Computed values

An O atom (bonded to 2 In, 1 Ga and 1 Zn at 1.87 to 2.24 Å) in amorphous InGaZnO_x (In/Ga/Zn molar ratio 2/3/1) (undefected host, quenched structure no. 7) was studied in r2SCAN (remark: such values missed their lab check; a learned potential made the glass), where its ¹⁷O QCC (C_Q) equals 4.06 MHz and its EFG asymmetry parameter η equals 0.48.
An O atom (bonded to 3 In and 1 Ga; to 2 In and 1 Ga without the defect; 3.14 Å from the defect) at interstitial H (charge -1; as a hydroxyl; nearest metals Ga at 2.5 Å, Ga at 2.5 Å, Ga at 2.5 Å, Ga at 2.6 Å and In at 2.8 Å) in amorphous In-Ga oxide (In:Ga = 1:2) was studied in LAK on r²SCAN geometries (remark: such values missed their lab check; a learned potential made the glass; metals trap two of the electrons, and in HSE06 such forms are almost never as stable as charge +1; includes a lasting rearrangement of the glass), where its ¹⁷O QCC (C_Q) equals -1.21 MHz.
Within HSE06 on r²SCAN geometries, an O atom (bonded to 3 In; 2.82 Å from the defect) at interstitial H (charge -1; as H on metal; nearest metals In at 1.8 Å, In at 2.1 Å, In at 2.8 Å, In at 2.9 Å and In at 3.5 Å) in amorphous indium gallium oxide with an atomic In:Ga ratio of 3:1 (remark: such values missed their lab check; a learned potential made the glass; usually not the lowest form at this charge) is found to have a ¹⁷O QCC (C_Q) of 3.34 MHz.
An O atom (bonded to 4 Zn; 3.94 Å from the defect) at an O vacancy (charge +2; the missing O was bonded to 4 Zn; nearest metals Zn at 2.2 Å, Zn at 2.4 Å, Zn at 2.5 Å, Zn at 2.8 Å and Zn at 3.5 Å) in amorphous indium zinc oxide with an atomic In:Zn ratio of 1:3 was studied in LAK on r²SCAN geometries (remark: such values missed their lab check; a learned potential made the glass), where its ¹⁷O QCC (C_Q) equals -1.71 MHz.
An O atom (bonded to 1 In and 3 Zn; 3.29 Å from the defect) at an O vacancy holding one H (charge +1; as H on metal; the missing O was bonded to 2 In and 2 Zn; nearest metals Zn at 1.7 Å, In at 2.2 Å, In at 2.5 Å, Zn at 2.7 Å and Ga at 3.2 Å) in amorphous In-Ga-Zn oxide (In:Ga:Zn = 1:1:2) was studied in HSE06 on r²SCAN geometries (remark: such values missed their lab check; a learned potential made the glass), where its ¹⁷O QCC (C_Q) equals 2.95 MHz.
Within r2SCAN, an O atom (bonded to 2 Ga and 1 Zn; 3.81 Å from the defect) at interstitial H (charge -1; as a hydroxyl; nearest metals Ga at 2.4 Å, Zn at 2.5 Å, Zn at 2.7 Å, Ga at 3.2 Å and Ga at 3.2 Å) in amorphous Ga-Zn oxide (Ga:Zn = 2:1) (remark: such values missed their lab check; a learned potential made the glass; metals trap two of the electrons) is found to have a ¹⁷O QCC (C_Q) of 5.01 MHz and an EFG asymmetry parameter η of 0.81.
Within r2SCAN, an O atom (bonded to 3 In; to 4 In without the defect; 3.73 Å from the defect) at interstitial H (charge -1; as a hydroxyl; nearest metals In at 2.7 Å, In at 2.7 Å, In at 2.9 Å, In at 3.3 Å and In at 3.3 Å) in amorphous indium zinc oxide with an atomic In:Zn ratio of 5:1 (remark: such values missed their lab check; a learned potential made the glass; metals trap two of the electrons, and in HSE06 such forms are almost never as stable as charge +1; includes a lasting rearrangement of the glass) is found to have a ¹⁷O QCC (C_Q) of 4.63 MHz and an EFG asymmetry parameter η of 0.02.
An O atom (bonded to 1 Ga and 2 Zn; 3.24 Å from the defect) at an O vacancy holding two H (charge +2; as one H on metal and a hydroxyl; the missing O was bonded to 2 Ga and 1 Zn; nearest metals Zn at 1.7 Å, Ga at 1.8 Å, Ga at 3.0 Å, Ga at 3.1 Å and Ga at 3.6 Å) in amorphous gallium zinc oxide with an atomic Ga:Zn ratio of 1:1 was studied in r2SCAN (remark: such values missed their lab check; a learned potential made the glass; includes a lasting rearrangement of the glass), where its ¹⁷O QCC (C_Q) equals -3.58 MHz and its EFG asymmetry parameter η equals 0.88.
An O atom (bonded to 2 In and 2 Zn at 1.93 to 2.22 Å) in amorphous InGaZnO_x (In/Ga/Zn molar ratio 2/1/3) (undefected host, quenched structure no. 3) was studied in r2SCAN (remark: such values missed their lab check; a learned potential made the glass), where its ¹⁷O QCC (C_Q) equals 1.87 MHz and its EFG asymmetry parameter η equals 0.62.
Within r2SCAN, an O atom (bonded to 3 In; to 3 In and 1 Zn without the defect; 2.77 Å from the defect) at an O vacancy holding one H (charge +1; as H on metal; the missing O was bonded to 3 In and 1 Zn; nearest metals Zn at 2.0 Å, In at 2.3 Å, In at 2.4 Å, In at 2.8 Å and In at 2.8 Å) in amorphous In-Ga-Zn oxide (In:Ga:Zn = 5:1:6) (remark: such values missed their lab check; a learned potential made the glass) is found to have a ¹⁷O QCC (C_Q) of 4.49 MHz and an EFG asymmetry parameter η of 0.24.
Within HSE06 on r²SCAN geometries, an O atom (bonded to 1 In and 2 Ga at 1.83 to 2.17 Å) in amorphous In-Ga oxide (In:Ga = 2:1) (defect-free, quenched sample 8) (remark: such values missed their lab check; a learned potential made the glass) is found to have a ¹⁷O QCC (C_Q) of 6.45 MHz.
An O atom (bonded to 1 In, 1 Ga and 2 Zn; 3.60 Å from the defect) at an O vacancy with one H 2.3 Å away (charge -1; as H on metal; the missing O was bonded to 1 In, 2 Ga and 1 Zn; the metals nearest to the vacant site are Ga at 1.6 Å, In at 1.7 Å, Ga at 2.5 Å, Zn at 2.6 Å and In at 3.7 Å) in amorphous In-Ga-Zn oxide (In:Ga:Zn = 1:2:1) was studied in HSE06 on r²SCAN geometries (remark: such values missed their lab check; a learned potential made the glass; metals trap two of the electrons, and in HSE06 such forms are almost never as stable as charge +1), where its ¹⁷O QCC (C_Q) equals 1.47 MHz.